Computed values

- ordered AlTa0.5Nb0.5O4 (Cm), -3% biaxial strain parallel to (100), zero out-of-plane strain: HSE06@PBE calculated minimum direct energy gap 6.046 eV
- BaZrPd2Sb2 (P-3m1), +1.5% biaxial strain in the (0001) plane: r2SCAN perpendicular strain ε⊥ along the (0001) normal -1.310 %